Calculated properties

formula	symmetry	case	method	remark	result
α-cristobalite SiO2(101) surface with 4.9 single silanol groups per nm²	-	band of the scissor of CH2 bonded to C and Zn (one mode per cell) at the reacting site after the step Hf-O-H* + ZnEt2 → Hf-O-ZnEt* + C2H6 (earlier: HfCl4 binds at O-H and loses Cl as HCl, then H2O replaces the grafted group's Cl with OH, releasing HCl (three times)), 1.6 nm² supercell	PBEsol	not checked against measurements; another conformer than in r2SCAN+rVV10; the product may have lower forms; rough, from few k-points	infrared intensity per cell, sum of the two in-plane polarizations 0.1 km/mol
amorphous HfO2 (6.7 OH per nm²) after substitution of Cl for OH at 6.7 per nm²	-	recoil ejection of HfCl from the surface, outward-normal kick to the whole HfCl group incl. shared ligands, 3 Hf-O, 3 Hf-Cl and 1 Cl-Hf bonds to the surface, Hf 3.66 Å below the highest atom, 1.19 nm² cell, 0 K, one trajectory, 15.38 eV recoil, departing fragment = kicked atoms plus ligands that stayed on them, minus any that broke away	r2SCAN molecular dynamics	may be off, as the trajectory didn't conserve energy well; a learned potential made the glass	force pulling the departing fragment back at t = 179.74 fs 0.94 eV/Å; force pulling the departing fragment back at t = 227.74 fs 2.72 eV/Å; force pulling the departing fragment back at t = 296.69 fs -1.37 eV/Å; force pulling the departing fragment back at t = 376.18 fs -1.66 eV/Å; force pulling the departing fragment back at t = 436.18 fs 1.64 eV/Å; force pulling the departing fragment back at t = 505.14 fs -0.59 eV/Å
am-Ga2O3	-	O vacancy (charge +1; the missing O was bonded to 3 Ga; nearest metals Ga at 1.7 Å, Ga at 2.0 Å, Ga at 2.3 Å, Ga at 3.1 Å and Ga at 3.2 Å)	HSE06	not checked against measurements; a learned potential made the glass	energy of charge state q minus the mean energy of states q−1 and q+1 (q is never stable when positive) 1.23 eV
NO* on Ir(100)	-	1.19 nm² surface supercell	rev-vdW-DF2	a forced packing, past saturation	average chemisorption or physisorption energy per adsorbate at 14.3 per nm², negative if bound -1.99 eV; average chemisorption or physisorption energy per adsorbate at 15.1 per nm², negative if bound -1.75 eV
Mo(acac)3(ads) → Mo(acac)2(ads) + acac(ads) on C2H5-precovered Mo(110) (3.4 C2H5/nm²)	-	1.75 nm² cell, acac: acetylacetonate	optB88-vdW//rev-vdW-DF2	the same calculation in rev-vdW-DF2 missed its lab check on clean surfaces' barriers; it binds differently on the clean surface	coverage-induced shift of the transition-state energy from its clean-surface value, both relative to the gas phase 1.74 eV
MoSi2	I4/mmm, No. 139	Os incorporated on the Si sublattice	r2SCAN	not checked against measurements; may not be converged with the cell's size	solution energy of Os relative to bulk Os and bulk Si 4.11 eV
m-ZrO2	-	F–F complex (F_O–F_i), charge -1, spin 1/2, on the O site with 3 Zr at a mean 2.09 Å, about C1 symmetry, nucleus: Zr with 7 O at 2.05 to 2.21 Å, 4.08 Å from the atom with the most spin	HSE06	not checked against measurements	⁹¹Zr quadrupole coupling constant C_Q -22.9 MHz; η_Q 0.39
sapphire (Al2O3)	-	C–Hf complex (C_O–Hf_Al), charge 0, spin 1/2, about C1 symmetry, nucleus: O with 4 Al at 1.87 to 1.94 Å, 2.83 Å from the atom with the most spin	DD-PBE0 on HSE06 geometries	the sign means little, as η is near 1	oxygen-17 quadrupole coupling constant (QCC) 2.17 MHz
monoclinic HfO2(001) on amorphous SiO2	-	O atom (bonded to 1 H at 0.96 Å, 1 Si at 1.67 Å and 1 Hf at 2.43 Å; bonded to the added H; 1.0 Å into the amorphous SiO2 from the interface) at interstitial H (charge +1; 1.3 Å into the amorphous SiO2 from the interface) in a stack	r2SCAN ΔSCF on HSE06 geometries	atoms' shifts narrowly missed their lab check; one small model of the interface; includes this model's interface dipole	O 1s core-level shift relative to the mean binding energy inside the defect-free monoclinic HfO2 3.53 eV
a free-standing (101) film of 8 cation layers cut from polar orthorhombic (Pca21) Hf0.5Zr0.5O2	-	polar axis c, Hf and Zr in alternate planes, with 1 × (3 O replaced by 2 N) on each face per 37 Å² cell, faces named by its polarization as cut	r2SCAN+rVV10	not checked against measurements	relative energy of the parent bulk polymorph, referenced to bulk monoclinic P21/c 38.7 meV per cation
H_i near the SiO2/GaN(1-100) interface	-	d = 3.5 Å from interface 2 into a-SiO2, bonding: 1 O (q = +1), 1 Si (q = -1)	HSE06	one site in one model; its depth differs with its charge	total spin magnetization in charge state +1 0.00 μ_B; distance from the H atom to its nearest bonded neighbor, O, in the +1 charge state 0.969 Å; partial charge of the hydrogen atom from intrinsic atomic orbitals, charge state +1 0.44 e
3R-InSe	-	Sn incorporated on the Se sublattice, 3a site, CN = 3 (In), d_avg = 2.65 Å	DD-RSH-CAM	-	maximum stable charge state, q_max 2 e